Computed values

compound	theory	remark	result
magnesium aluminate (110) covered by lithium bromide (100)	r2SCAN+rVV10 with HSE06 band edges	-	ΔEv (LiBr relative to MgAl2O4) 1.01 eV; ΔEc (LiBr relative to MgAl2O4) -0.128 eV
aluminum nitride (10-10) covered by scandium nitride (100)	r2SCAN+rVV10 with HSE06 band edges	-	ΔEv (ScN relative to AlN) 1.85 eV; ΔEc (ScN relative to AlN) -2.87 eV
tetragonal barium titanate (110) covered by AlGaAs2 (100) [zincblende (110)]	r2SCAN+rVV10 with HSE06 band edges	-	ΔEv (AlGaAs2 relative to BaTiO3) 3.27 eV; ΔEc (AlGaAs2 relative to BaTiO3) 1.74 eV
AgScO2 (01-12) covered by lithium chloride (100)	r2SCAN+rVV10 with HSE06 band edges	-	ΔEv (LiCl relative to AgScO2) -1.74 eV; ΔEc (LiCl relative to AgScO2) 2.64 eV
SrMg2N2 (0001) covered by c-BN (110)	r2SCAN+rVV10 with HSE06 band edges	-	ΔEv (BN relative to SrMg2N2) -1.86 eV; ΔEc (BN relative to SrMg2N2) 0.987 eV
P63/mmc LaSeF(10-10) on Fm-3m LiF(100)	r2SCAN+rVV10 with HSE06 band edges	-	ΔEv (LaSeF relative to LiF) 4.55 eV; ΔEc (LaSeF relative to LiF) -4.85 eV
c-BN (110) covered by lithium chloride (100), coincidence cell 2	r2SCAN+rVV10 with HSE06 band edges	-	ΔEv (LiCl relative to BN) -0.550 eV; ΔEc (LiCl relative to BN) 1.55 eV
F-43m AlAs(110) on P63mc InN(11-20)	r2SCAN+rVV10 with HSE06 band edges	-	ΔEv (AlAs relative to InN) 0.769 eV; ΔEc (AlAs relative to InN) 2.06 eV
lead sulfide (100) covered by cesium fluoride (100)	r2SCAN+rVV10 with HSE06 band edges	-	ΔEv (CsF relative to PbS) -3.99 eV; ΔEc (CsF relative to PbS) 2.91 eV
indium phosphide (110) covered by zinc selenide (110)	r2SCAN+rVV10 with HSE06 band edges	-	ΔEv (ZnSe relative to InP) -0.440 eV; ΔEc (ZnSe relative to InP) 0.519 eV
scandium tantalate (110) covered by neodymium nitride (100)	r2SCAN+rVV10 with HSE06 band edges	4f levels left out	ΔEv (NdN relative to ScTaO4) 3.62 eV; ΔEc (NdN relative to ScTaO4) -1.68 eV
Fm-3m GeTe(111) on R-3m CsICl2(11-20)	r2SCAN+rVV10 with HSE06 band edges	-	ΔEv (GeTe relative to CsICl2) 2.43 eV; ΔEc (GeTe relative to CsICl2) -0.496 eV